DFT results

When the band of the scissor of NH2 bonded to N (one mode per cell) at the reacting site after the step O-MoCl4* + N2H4 → O-MoCl3(NHNH2)* + HCl (earlier: MoCl5 binds at O-H and loses Cl as HCl) on α-cristobalite SiO2(101) with 4.9 single silanols per nm² (1.6 nm² cell) is calculated with rev-vdW-DF2 (remark: not checked against measurements; the product may have lower forms), the I<sub>IR</sub> per cell (E ⊥ surface) is 6.6 km/mol.